First-principles data

We ran r2SCAN+rVV10 with HSE06 band edges on Ag(001) deposited on monoclinic tungsten trioxide-type WO₃(1̄01) and found that its electron barrier is 0.05 eV. We ran r2SCAN with HSE06 band edges on a Zr₂Rh/ZnO(0001̄) Schottky junction (remark: this method failed its lab check) and found that its electron barrier is -0.41 eV and its hole barrier is 2.91 eV. When a Pt₂Ga₃/O-terminated diamond(110) Schottky junction is calculated with r2SCAN with HSE06 band edges (remark: this method failed its lab check), the electron barrier is 3.48 eV and the hole barrier is 1.82 eV. When an orthorhombic CaTi₂O₄(001) contact to tetragonal Si₃Ge(210) [diamond structure (310)] is calculated with r2SCAN+rVV10 with HSE06 band edges (remark: this method failed a lab check: a barrier's change between two metals on one substrate), the electron barrier is 0.71 eV and the hole barrier is 0.12 eV. We ran r2SCAN+rVV10 with HSE06 band edges on monolayer GaSe on Td-MoTe2 (remark: this method failed a lab check: a barrier's change between two contacts, against spectra) and found that its electron barrier is 1.231 eV and its hole barrier is 1.757 eV. When a tetragonal CuAl₂(110) contact to rhombohedral Ga₂O₃(0001) is calculated with r2SCAN+rVV10 with HSE06 band edges (remark: this method failed a lab check: a barrier's change between two metals on one substrate), the electron barrier is -0.03 eV and the hole barrier is 4.67 eV. When a Eu/Ge(001) Schottky junction is calculated with r2SCAN with HSE06 band edges, the electron barrier is 0.27 eV and the hole barrier is 0.38 eV. We ran r2SCAN with HSE06 band edges on a HfC/3C-SiC(001) Schottky junction (remark: this method failed its lab check) and found that its electron barrier is 0.03 eV and its hole barrier is 2.19 eV. When a Tl/AlN(0001) Schottky junction is calculated with r2SCAN with HSE06 band edges (remark: this method failed its lab check), the electron barrier is 1.54 eV and the hole barrier is 4.07 eV. We ran r2SCAN with HSE06 band edges on a Ni₃Ge/c-BN(110) Schottky junction (remark: this method failed its lab check) and found that its electron barrier is 3.08 eV and its hole barrier is 2.70 eV. We ran r2SCAN+rVV10 with HSE06 band edges on a CaF2-type NiSi₂(110) contact to zinc-blende BN(110) (remark: this method failed a lab check: a barrier's change between two metals on one substrate) and found that its electron barrier is 2.14 eV and its hole barrier is 3.65 eV. We ran r2SCAN+rVV10 with HSE06 band edges on a tetragonal TiSb₂(110) contact to hexagonal InN(112̄0) (remark: this method failed a lab check: a barrier's change between two metals on one substrate) and found that its electron barrier is -0.87 eV and its hole barrier is 1.55 eV.